Simulation summary

crystal & symmetry & case & theory & remark & substitution energy [eV] \\
\hline
Ba2AuSn3 & Fmmm & Pt substituting for Au, 1 in 4 & r2SCAN meta-GGA & - & -0.3 \\
NiB$_4$ & R$\bar{3}$m, no. 166 & gallium incorporated on the boron sublattice (7-fold site), 1 out of 52 & AM05 & doubtful: it includes the strain energy of another functional's geometry & 1.3 \\
LaAl$_3$O$_6$ & C2/c, no. 15 & hafnium incorporated on the lanthanum sublattice, 1 out of 4 & r²SCAN+D3(BJ) & - & 3.4 \\
TiP-type ZrP & - & antimony incorporated on the phosphorus sublattice (site 1 of 2), 1 out of 16 & TM & doubtful: it includes the strain energy of another functional's geometry & 2.6 \\
Ca4Al3Si & Pmm2 & Zn substituting for Si, 1 in 4 & HSE06 hybrid DFT & - & 0.8 \\
ordered In$_{0.5}$Al$_{1.5}$NP & P3m1, no. 156 & silicon incorporated on the aluminum sublattice (site 2 of 3), 1 out of 12 & GGA-PBEsol & - & 2.0 \\
ordered InAs$_{0.5}$Sb$_{0.5}$ & I$\bar{4}$2d, no. 122 & sulfur incorporated on the arsenic sublattice, 1 out of 8 & SevenNet-l3i5 (machine-learned potential) & - & -0.3 \\
ordered PtS$_{0.25}$Se$_{1.25}$Te$_{0.5}$ & P3m1, no. 156 & arsenic incorporated on the selenium sublattice (site 1 of 5), 1 out of 15 & r²SCAN+rVV10 & - & 0.1 \\
MgNbGa2 & P4/mmm & Al substituting for Mg, 1 in 8 & GGA-PBEsol & - & -0.2 \\
Cr3Si-type Ti$_3$Pt & - & nickel incorporated on the platinum sublattice, 1 out of 8 & r²SCAN+rVV10 & - & 2.1 \\
HgB4O7 & Pmn21 & Si substituting for B (site 2 of 2), 1 in 16 & r2SCAN meta-GGA & - & 0.1 \\
Ti2TeSe6 & - & Sb substituting for Te in a sheet, 1 in 5 & GGA-PBEsol & - & -0.5 \\
AgAl$_5$ & P$\bar{3}$m1, no. 164 & nickel incorporated on the aluminum sublattice (site 1 of 3), 1 out of 20 & GGA-PBEsol & - & -0.8 \\
CoO$_2$ & - & ruthenium incorporated on the cobalt sublattice in a sheet, 1 out of 12 & GGA-PBEsol & doubtful & 0.2 \\
SrCaSi4 & P-3m1 & Na substituting for Ca, 1 in 4 & LAK & - & 1.0 \\
K2CdO2 & Pbcn & Cs substituting for K, 1 in 16 & AM05 & doubtful: it includes the strain energy of another functional's geometry & 0.1 \\
GdNiZn & P31m, no. 157 & aluminum incorporated on the nickel sublattice (9-fold site), 1 out of 9 & HSE06 hybrid DFT & doubtful: it includes the strain energy of another functional's geometry & 0.4 \\
Ga$_2$S$_2$Te & I4$_1$md, no. 109 & gold incorporated on the gallium sublattice, 1 out of 12 & HSE06 hybrid DFT & doubtful: it includes the strain energy of another functional's geometry & 3.4 \\
beta-GaN & - & ruthenium incorporated on the gallium sublattice, 1 out of 16 & HSE06 hybrid DFT & doubtful: it includes the strain energy of another functional's geometry & 4.6 \\
Ti$_4$C$_2$SbP & P$\bar{6}$m2, no. 187 & tin incorporated on the antimony sublattice, 1 out of 4 & r2SCAN meta-GGA & - & -0.2 \\
MoNi$_5$ & Cmmm, no. 65 & iron incorporated on the nickel sublattice (site 3 of 3), 1 out of 30 & GGA-PBEsol & - & 0.3 \\
ZnS & P3m1, no. 156 & iodine incorporated on the sulfur sublattice (site 6 of 8), 1 out of 24 & r2SCAN meta-GGA & - & 3.2 \\
Ba$_3$BiO & Pm$\bar{3}$m, no. 221 & germanium incorporated on the bismuth sublattice, 1 out of 8 & DFT-LDA & doubtful: it includes the strain energy of another functional's geometry & 0.7 \\
NiZnAs & F$\bar{4}$3m, no. 216 & cobalt incorporated on the nickel sublattice, 1 out of 8 & GGA-PBEsol & - & 0.5 \\